Computed values

Calculations on AgBiCa (Cmc21) with HSE06 hybrid DFT yield a calculated energy gap between occupied and unoccupied states of 0.122 eV. With HSE06 hybrid DFT, we obtain for a titanium-on-manganese substitution (TiMn) in MgMn2O4 (Fddd) (1 in 8) a calculated energy gap between occupied and unoccupied states of 1.871 eV, a total magnetic moment per cell of 3 Bohr magnetons and a maximum local spin moment of 4.319 Bohr magnetons. With DFT (PBEsol), we obtain for neutral interstitial indium (In_i) in AlAs3In2 (P63mc) (36-atom cell) a calculated energy gap between occupied and unoccupied states of 0.000 eV. Calculations on Re substituting for Sn in Ca2SnO4 (Pbam) (1 in 4) with DD-RSH-CAM yield a calculated energy gap between occupied and unoccupied states of 3.880 eV, a total magnetic moment per cell of 3 Bohr magnetons and a maximum local spin moment of 1.888 Bohr magnetons. Calculations on As substituting for Sb (next to 3 Hf and 2 Mo) in HfMoSb4 (Cm) (1 in 32) with HSE06 hybrid DFT yield a calculated energy gap between occupied and unoccupied states of 0.037 eV. With DFT (PBEsol), we obtain for As substituting for Te (site 2 of 3) in Pb2SeTe (Pm) (1 in 6) a calculated energy gap between occupied and unoccupied states of 0.000 eV. Calculations on substitutional bismuth (BiSi) in BC8 Si (6.25% Bi) with HSE06 hybrid DFT yield a calculated energy gap between occupied and unoccupied states of 0.000 eV. Calculations on Rb substituting for Sr in rock-salt SrO (Fm-3m) (1 in 16) with DD-PBE0 yield a calculated energy gap between occupied and unoccupied states of 0.000 eV, a total magnetic moment per cell of 1 Bohr magnetons and a maximum local spin moment of 0.146 Bohr magnetons. With HSE12, we obtain for a neutral bromine monovacancy (VBr) (site 1 of 2) in Br5Cs2FRe (I4mm) (36-atom cell) (remark: not the ground state) a calculated energy gap between occupied and unoccupied states of 2.011 eV, a total magnetic moment per cell of 13 Bohr magnetons and a maximum local spin moment of 3.470 Bohr magnetons. Calculations on a neutral tellurium monovacancy (VTe) (site 2 of 3) in Al4Ga4Se5Te3 (P3m1) (48-atom cell) with MS0 yield a calculated energy gap between occupied and unoccupied states of 0.113 eV. With HSE06 hybrid DFT, we obtain for a nitrogen-on-oxygen substitution (NO) (site 1 of 7) in CrLiO7P2 (P21) (1 in 28) a calculated energy gap between occupied and unoccupied states of 2.460 eV, a total magnetic moment per cell of 11 Bohr magnetons and a maximum local spin moment of 2.860 Bohr magnetons. With vdW-DF2, we obtain for AsGaInSb (P-4m2) a calculated energy gap between occupied and unoccupied states of 0.000 eV. With TPSSh, we obtain for AlAs4Ga6Sb3 (Cm) a calculated energy gap between occupied and unoccupied states of 0.151 eV. Calculations on a neutral arsenic monovacancy (VAs) (site 4 of 4) in Al2AsP (P3m1) (64-atom cell) with TPSSh yield a calculated energy gap between occupied and unoccupied states of 0.000 eV. With OFR2, we obtain for a germanium-on-gallium substitution (GeGa) (site 1 of 4) in Ga4In4PSb7 (Pm) (1 in 8) a calculated energy gap between occupied and unoccupied states of 0.000 eV. Calculations on Ge2Sb4SeTe7 (Cm) with HSE06 hybrid DFT yield a calculated energy gap between occupied and unoccupied states of 0.193 eV. With r2SCAN meta-GGA, we obtain for a tin-on-nickel substitution (SnNi) in spinel GeNi2O4 (25% Sn) (remark: doubtful: the moment doesn't fit the electron count, so bands are partly filled on this k-mesh) a calculated energy gap between occupied and unoccupied states of 0.000 eV. Calculations on neutral interstitial oxygen (O_i) in Cs4FeO3 (P-1) (32-atom cell) with HSEsol yield a calculated energy gap between occupied and unoccupied states of 1.531 eV, a total magnetic moment per cell of 16 Bohr magnetons and a maximum local spin moment of 3.879 Bohr magnetons. Calculations on an iodine-on-sulfur substitution (IS) (site 1 of 3) in S3Ti (P21/m) (8.33% I) with SCAN+rVV10 yield a calculated energy gap between occupied and unoccupied states of 0.000 eV. With HSE06 hybrid DFT, we obtain for a neutral iodine monovacancy (VI) in IO3Tl (R3m) (45-atom cell) a calculated energy gap between occupied and unoccupied states of 2.103 eV, a total magnetic moment per cell of 1 Bohr magnetons and a maximum local spin moment of 0.354 Bohr magnetons. With GW (G₀W₀@r²SCAN), we obtain for I10RuY6 (P-1) a calculated energy gap between occupied and unoccupied states of 1.140 eV. With optPBE-vdW, we obtain for Se substituting for P in ZnSnPSb (I212121) (1 in 8) a calculated energy gap between occupied and unoccupied states of 0.000 eV. With HSE06 hybrid DFT, we obtain for a bismuth-on-tellurium substitution (BiTe) in AsTeY (Pnma) (1 in 8) a calculated energy gap between occupied and unoccupied states of 0.000 eV. With DFT (PBEsol), we obtain for a lead-on-tin substitution (PbSn) (site 1 of 3) in GeSi6Sn3 (Cm) (1 in 9) a calculated energy gap between occupied and unoccupied states of 0.050 eV. With HISS, we obtain for a neutral Bi vacancy in Ga2BiSbO8 (Cmmm) (48-atom cell) a calculated energy gap between occupied and unoccupied states of 0.017 eV, a total magnetic moment per cell of 5 Bohr magnetons and a maximum local spin moment of 0.798 Bohr magnetons. Calculations on Ge10SiSn5 (P3m1) with optB88-vdW yield a calculated energy gap between occupied and unoccupied states of 0.000 eV. With HSE06+D3(BJ), we obtain for a neutral sulfur monovacancy (VS) (site 2 of 5) in Hf3S5Te3Zr (Pm) (24-atom cell) (remark: doubtful: the moment doesn't fit the electron count, so bands are partly filled on this k-mesh) a calculated energy gap between occupied and unoccupied states of 0.000 eV, a total magnetic moment per cell of 1.5 Bohr magnetons and a maximum local spin moment of 0.250 Bohr magnetons. Calculations on a silicon-on-phosphorus substitution (SiP) (site 6 of 6) in Ga4NP3 (Cm) (1 in 12) with vdW-DF3-opt2 yield a calculated energy gap between occupied and unoccupied states of 0.000 eV. Calculations on a neutral gallium monovacancy (VGa) (site 2 of 2) in AlGa6InN8 (P-4m2) (32-atom cell) with HSE06 hybrid DFT yield a calculated energy gap between occupied and unoccupied states of 0.941 eV, a total magnetic moment per cell of 3 Bohr magnetons and a maximum local spin moment of 0.532 Bohr magnetons. Calculations on neutral sulfur on the molybdenum site (SMo) in Mo2S10Sn2W (P1) (30-atom cell) with DFT-LDA yield a calculated energy gap between occupied and unoccupied states of 0.000 eV. Calculations on a chromium-on-magnesium substitution (CrMg) in B4Mg (Pnma) (1 in 8) with B3LYP (remark: doubtful: a hybrid seldom loses a moment, so this one has probably kept a false state from its start) yield a calculated energy gap between occupied and unoccupied states of 0.000 eV, a total magnetic moment per cell of 0.000 Bohr magnetons and a maximum local spin moment of 0.049 Bohr magnetons. With r2SCAN meta-GGA, we obtain for Se substituting for As (site 3 of 3) in Al7N2As5 (Cm) (1 in 10) a calculated energy gap between occupied and unoccupied states of 0.000 eV.